{"compound": "PbSb2O6-type strontium metaantimonate(11-20) surface", "space_group": "P-31m, #162", "system": "5.4 Å film", "method": "hybrid DFT (HSE06)", "computed minimum direct band gap [eV]": 3.856}